Computed values

Q: What does LDA give for Ru4Ni (010) in Immm (5.5 Å thick layer)?
A: The vacuum work function is 4.90 eV.

Task: estimate the r2SCAN result for a neutral S vacancy (site 3 of 6) in a sheet of TaSn3S6Se2 (36-atom cell) (remark: doubtful).
Answer: vacuum work function 5.08 eV

Task: estimate the MS0 result for the (10-10) surface of Y3RuIn3Ge2 in P-62m (6.3 Å film).
Answer: vacuum work function 3.38 eV

Q: What does HSEsol give for TiMo3 (010) in Cmmm (11.2 Å thick layer)?
A: The vacuum work function is 4.65 eV.

Q: What does HSE06 give for Fe7Co (100) in I4/mmm (4.0 Å thick layer) (remark: doubtful: the run may have ended in a false, metastable or unconverged electronic or spin state)?
A: The vacuum work function is 4.75 eV.

Q: What does WC give for La2Ni2In (100) in P4/mbm (3.8 Å thick layer)?
A: The vacuum work function is 1.68 eV.

Task: estimate the r²SCAN+rVV10 result for the (110) surface of SrSc4Ni5 in P4/mmm (6.8 Å film).
Answer: vacuum work function 3.26 eV

Q: What does r2SCAN give for a free-standing 2D crystal of TaGeTe4 in Cmc21 (layer number N = 1)?
A: The vacuum work function is 4.50 eV.